DFT results

La2FeTiO6 in P4/mmm | DFT (LDA) (remark: doubtful) | electronic density of states near the Fermi level (within about 0.2 eV) 0.334 states/eV per atom | spin polarisation in the vicinity of the Fermi level -41.37 % | maximum site-projected spin moment 2.727 μB
Pt2Pd3Ge2Si3 in P3m1, trigonal, at 10 GPa | DFT-PBEsol | electronic density of states near the Fermi level (within about 0.2 eV) 0.392 states/eV per atom